Simulation summary

Within PBEsol on HSE06 geometries, the Ga$_{\mathrm{Si}}$–Pt$_{\mathrm{Si}}$ center in diamond cubic silicon [Fd$\bar{3}$m] (charge 0, spin 1/2, about Cs symmetry, nucleus: Pt with 3 Si at 2.33 to 2.35 Å and 1 Ga at 2.50 Å, part of the defect and with the most spin) (remark: transition-metal guests' couplings missed their lab check; the orbital term is left out, and may be large) is found to have a ¹⁹⁵Pt dipolar hyperfine constant A$_{dip}$ (A$_∥$ = A$_{iso}$ + 2A_dip) of 201 MHz.